{"compound": "wurtzite GaN containing 33.3 at.% indium relative to total cations", "system": "(0001) layer biaxially strained by +1%, one Ga32In16N48 quasirandom cell, no configurational averaging", "method": "r2SCAN+rVV10", "remark": "not checked against measurements", "longitudinal sound speed along c at open circuit [km/s]": 7.06}